[HSE06-D3(BJ)//r²SCAN+rVV10] α-cristobalite SiO2(101) surface with 4.9 single silanol groups/nm², reaction O-H* + Ta(OEt)5 → O-Ta(OEt)4* + EtOH (first ligand exchange), A_cell = 1.63 nm² (remark: not checked against measurements): adsorption energy before reaction (negative if bound) = -1.64 eV, reaction energy (from the separated reactants to the separated products) = -1.08 eV, reaction energy (from the separated reactants to the separated products, at the best site found) = -1.49 eV, reaction energy (from the separated reactants to the adsorbed products, before desorption) = -2.09 eV, desorption energy of the gaseous product = 1.01 eV
[HSE06-D3(BJ)//r²SCAN+rVV10] Ge(100)-(2×1), with one H on each dimer atom, etch step (*Ge)2GeBr2 + Br(g) → (*Ge)GeBr3 + *Ge• (Br• breaking the Ge-Ge back bond; once the site has reacted with 1 HBr), 1.28 nm² cell (remark: not checked against measurements; its electronic state is in doubt; the radical is already chemically bound; without the halogen atom's spin-orbit coupling): adsorption energy before reaction (negative if bound) = -0.92 eV